When MoSTe in P-3m1 is calculated with PBE+D3(BJ), the a is 3.319 Å, the unit-cell edge length c is 12.93 Å, the mass density is 6.885 g/cm³ and the average nearest-neighbor distance ⟨d_NN⟩ is 2.515 Å.
When In2GaP2As in P3m1 is calculated with hybrid DFT (HSE06), the calculated bandgap energy is 0.82 eV.
As measured, unstrained Y2O3 (cubic, Ia-3) has a static permittivity of 15. We ran DFT (PBEsol) on hexagonal yttrium oxide in P-3m1 (+3% biaxial strain in the (11-20) plane, other dimensions held) and found that its ε(0) is 27.0.
When TiHfGe2Si2 in C2 is calculated with rSCAN, the density of states within about 0.2 eV of the Fermi energy is 0.325 states/eV per atom.
As measured, Mg0.4Zn0.6O (alloy, wurtzite, P63mc) has an optical gap of 4.35 eV (film, 298 K, direct-gap plot, excitonic edge, barrier layer, optical transmittance). We ran DFT (PBEsol) on ordered Mg0.4Zn0.6O in R3m (at 3 GPa) and found that its calculated minimum direct band gap is 1.317 eV.
When Sr2HfPbO6 in Amm2 is calculated with DFT (PBEsol) (remark: doubtful), the hole effective mass (harmonic mean over directions) is 1.033 m_e.
When NiAg2In in P3m1 is calculated with RPBE, the density of states within about 0.2 eV of the Fermi energy is 0.587 states/eV per atom, the average v_F is 5.203 10⁵ m/s, the G_H is 22.94 GPa, the E_Hill is 62.75 GPa, the elastic constant C11 is 98.39 GPa and the elastic constant C12 is 67.86 GPa.
We ran DFT (r2SCAN) on HfTi3Ge2Si6 in P2 and found that its density of states within about 0.4 eV of the Fermi energy is 0.336 states/eV per atom.
When indium suboxide in Pn-3m is calculated with PET-OMAD-S (machine-learned potential), the volume per atom is 21.4 Å³/atom.
When YScAl2O6 in P21/c is calculated with DFT (PBE), the G_H is 60.42 GPa and the E_Hill is 158.0 GPa.
We ran DFT (LDA) on K2NiF4-type Ba2ZrS4 and found that its lowest zone-center optical phonon frequency (negative if imaginary) is -59.23 1/cm.
We ran PBE+D3(BJ) on Sb2As2Se3Te3 in Pm (+2.4% uniaxial strain along [100], other dimensions held) and found that its strain energy E_s is 2.414 meV atom⁻¹ and its uniaxial stress (+ tensile, − compressive) is 1.153 GPa.